Computed values

Ga₂InSc₃N₆ in Cm by DFT (PBEsol) → mean bond length at the Ga site for 6-fold coordination 2.172 Å
GaInScN₃ in P2₁/m by DFT (PBE) → mean bond length at the Ga site for 6-fold coordination 2.205 Å
YScGaAl3N6 in C2 by DFT (PBE) → mean bond length at the Ga site for 6-fold coordination 2.198 Å, mean bond length at the Y site for 6-fold coordination 2.309 Å
In5Ga3O12 in P1 by DFT (PBE) → mean bond length at the Ga site for 6-fold coordination 2.057 Å
AlGa₂Y₂N₅ in Cm by DFT (PBEsol) → mean bond length at the Ga site for 6-fold coordination 2.273 Å
GaInCdO₄ in Imma by DFT (PBE) → mean bond length at the Ga site for 6-fold coordination 2.057 Å
Ga₂AlLi₃O₆ in C2/m by DFT (PBEsol) → mean bond length at the Ga site for 6-fold coordination 2.028 Å, mean bond length at the Al site for 6-fold coordination 1.972 Å
Ga2InN3 in P21/m by DFT (PBEsol) → mean bond length at the Ga site for 6-fold coordination 2.224 Å